Formula; Case; Functional; Remark; Solution energy (taking up rutile GeO2 and giving off monoclinic ZrO2) [eV per Ge]
isolated slab with 6 metal-atom layers built from bulk ferroelectric Pca21 ZrO2 in the (001) orientation; polarization axis c, 1×2 in-plane supercell with 2 OH⁻ bound to the positively poled face and 2 H⁺ to the negatively poled face, 1 Ge replacing Zr per 53 Å² in the latter's outermost cation layer; LDA on r²SCAN+rVV10 geometries; not checked against measurements; -0.668